Simulation summary

WCo4Al [P-3m1]; DFT (PBEsol); D(E) averaged from about 0.4 eV below to about 0.4 eV above EF 1.322 states/eV per atom; DOS spin polarization near EF -5.51 %; max. atomic spin moment ms 0.628 Bohr magnetons
tetragonal Ag3RhZn4 [P4/mmm, #123], neutral zinc on the rhodium site (Zn_Rh), calculated in a cell of 32 atoms; mBEEF; D(E) averaged from about 0.4 eV below to about 0.4 eV above EF 0.259 states/eV per atom
rhombohedral C2MoTaV [R3m, #160]; DFT (PBEsol); D(E) averaged from about 0.4 eV below to about 0.4 eV above EF 0.584 states/eV per atom
tetragonal Al4CuLa2Rh3 [P-4m2, #115]; HSE06 hybrid DFT; D(E) averaged from about 0.4 eV below to about 0.4 eV above EF 0.590 states/eV per atom
cubic NbO6Pb2Ti [Fm-3m, #225], substitutional bismuth impurity at the lead site (Bi_Pb), sublattice concentration 1/8; DFT (PBEsol); D(E) averaged from about 0.4 eV below to about 0.4 eV above EF 0.342 states/eV per atom
orthorhombic CaCu4La2Si4 [Immm, #71], neutral copper on the silicon site (Cu_Si) (3-fold site), calculated in a cell of 33 atoms; DFT (PBEsol); D(E) averaged from about 0.4 eV below to about 0.4 eV above EF 0.483 states/eV per atom
orthorhombic RuSiTi [Pnma, #62], substitutional germanium impurity at the silicon site (Ge_Si), sublattice concentration 1/8; DFT (PBEsol); D(E) averaged from about 0.4 eV below to about 0.4 eV above EF 0.589 states/eV per atom
orthorhombic CuRh4Sb3Sr2 [C222, #21], substitutional platinum impurity at the rhodium site (Pt_Rh) (site 1 of 3), sublattice concentration 1/12; HISS; D(E) averaged from about 0.4 eV below to about 0.4 eV above EF 0.427 states/eV per atom
monoclinic HfN5Ti5 [C2/m, #12], substitutional tungsten impurity at the hafnium site (W_Hf), sublattice concentration 1/4; vdW-DF-C09; D(E) averaged from about 0.4 eV below to about 0.4 eV above EF 0.478 states/eV per atom
Ca2CoNiN2 [P42/mnm], O substituting for N, 1 in 8; r²SCAN+rVV10; D(E) averaged from about 0.4 eV below to about 0.4 eV above EF 0.374 states/eV per atom; DOS spin polarization near EF 28.31 %; net spin magnetic moment per cell 5.008 Bohr magnetons; max. atomic spin moment ms 1.522 Bohr magnetons
rutile O2V [P4_2/mnm, #136], substitutional tungsten impurity at the vanadium site (W_V), dopant: W, 25%; TPSS; D(E) averaged from about 0.4 eV below to about 0.4 eV above EF 0.391 states/eV per atom; DOS spin polarization near EF 95.67 %; net spin magnetic moment per cell 5 Bohr magnetons; max. atomic spin moment ms 1.302 Bohr magnetons
monoclinic Cu4Pd [C2/m, #12], neutral boron at an interstitial site (B_i), calculated in a cell of 30 atoms; r²SCAN+D3(BJ)-ATM; D(E) averaged from about 0.4 eV below to about 0.4 eV above EF 0.308 states/eV per atom